| compound | symmetry | case | theory | remark | mean outward shift of the defect site's first shell of neighbours [Å] | largest shift of a host atom [Å] |
|---|---|---|---|---|---|---|
| orthorhombic ZnHg4Se2Te3 | Imm2, orthorhombic | neutral Te-site vacancy (site 1 of 3), cell size N_atoms = 30 | GGA-PBEsol | - | -0.186 | 0.909 |
| hexagonal strontium oxychloride | P6_3mc, hexagonal | neutral Cl-site vacancy (4-fold site), cell size N_atoms = 44 | HSE | - | -0.013 | 0.064 |
| monoclinic NiLa2GeO6 | C2/m, monoclinic | neutral La-site vacancy, cell size N_atoms = 30 | r²SCAN | not the ground state | 0.253 | 0.339 |
| tetragonal SnGa2In | P4/nmm, tetragonal | neutral Ga-site vacancy (8-fold site), cell size N_atoms = 32 | GGA-PBEsol | - | -0.062 | 0.100 |
| cubic GaY3O | Pm-3m, cubic | neutral Y-site vacancy, cell size N_atoms = 40 | r²SCAN | - | -0.006 | 0.157 |
| orthorhombic Zr4Hf2CN5 | Pmmm, orthorhombic | neutral Zr-site vacancy (site 1 of 3), cell size N_atoms = 48 | r²SCAN | - | 0.080 | 0.097 |
| tetragonal GaIr2Fe4Ge | P-4m2, tetragonal | neutral Fe-site vacancy (site 1 of 3), cell size N_atoms = 32 | GGA-PBEsol | - | 0.012 | 0.066 |
| monoclinic Ga2In4PAs5 | C2, monoclinic | neutral In-site vacancy (next to 4 As), cell size N_atoms = 36 | r²SCAN | - | -0.273 | 0.350 |
| triclinic MgGe2I6 | P-1, triclinic | neutral Mg-site vacancy, cell size N_atoms = 36 | r2SCAN+rVV10 | - | 0.070 | 0.206 |
| triclinic Nb5S2 | P-1, triclinic | neutral Nb-site vacancy (4-fold site), cell size N_atoms = 28 | r²SCAN | - | -0.126 | 0.241 |
| hexagonal Ir6HfSi4 | P-6m2, hexagonal | neutral Hf-on-Ir antisite defect (12-fold site), cell size N_atoms = 33 | r²SCAN | - | 0.050 | 0.173 |
| monoclinic Pd4La2P3 | C2, monoclinic | neutral P-on-Pd antisite defect (4-fold site), cell size N_atoms = 36 | r²SCAN | - | 0.179 | 0.217 |
| Sc3Ru2In3 | P31m | neutral Ru-on-Sc antisite, 24-atom cell | r²SCAN | - | -0.089 | 0.290 |
| orthorhombic CrWB | Immm, orthorhombic | neutral Cr-site vacancy, cell size N_atoms = 30 | r²SCAN | - | -0.063 | 0.087 |
| In3Ga5P8 | Pmm2 | neutral In vacancy (site 2 of 2), 32-atom cell | GGA-PBEsol | - | -0.278 | 0.461 |
| triclinic AlBa2SiP | P-1, triclinic | neutral P-site vacancy, cell size N_atoms = 30 | GGA-PBEsol | - | -0.224 | 0.234 |
| rhombohedral VZnLa2O6 | R-3, rhombohedral | neutral La-site vacancy, cell size N_atoms = 30 | r²SCAN | - | 0.150 | 0.410 |
| tetragonal GaPd4Y5 | P4/mmm, tetragonal | neutral Y-site vacancy (site 1 of 3), cell size N_atoms = 40 | r²SCAN | - | 0.234 | 0.506 |
| cubic BiTi3 | Pm-3n, cubic | neutral Ti-site vacancy, cell size N_atoms = 32 | r²SCAN | - | 0.015 | 0.126 |
| trigonal CoMnGe | P31m, trigonal | neutral Ge-site vacancy (next to 6 Co and 3 Mn), cell size N_atoms = 27 | GGA-PBEsol | - | -0.231 | 0.369 |
| trigonal Hf8C3N3S2 | P-3m1, trigonal | neutral C-site vacancy (site 2 of 2), cell size N_atoms = 48 | r²SCAN | - | 0.082 | 0.098 |
| triclinic WTa | P-1, triclinic | neutral W-site vacancy (site 3 of 4), cell size N_atoms = 32 | r²SCAN | - | -0.071 | 0.124 |
| tetragonal neptunium hexaboride | P4/mmm, tetragonal | neutral B-site vacancy (site 1 of 2), cell size N_atoms = 28 | GGA-PBEsol | - | -0.304 | 0.768 |
| tetragonal Ni5Pt6Co | P4/mmm, tetragonal | neutral Pt-on-Ni antisite defect (site 2 of 3), cell size N_atoms = 48 | r²SCAN | - | 0.043 | 0.079 |